gas-phase reaction Cu(triaz) → Cu + triaz, triaz: 1,3-diisopropyltriazenido
functional: CCSD(T)//PBE0-D3(BJ)
remark: not checked against measurements; the program warned about an electronic state
bond dissociation energy at 298 K (as an enthalpy): 288.6 kJ/mol

gas-phase reaction RhCl3 → RhCl2 + Cl
functional: CCSD(T)//PBE0-D3(BJ)
remark: not checked against measurements; a ground state's spin is unsure; the program warned about an electronic state
bond dissociation energy at 298 K (as an enthalpy): 201.4 kJ/mol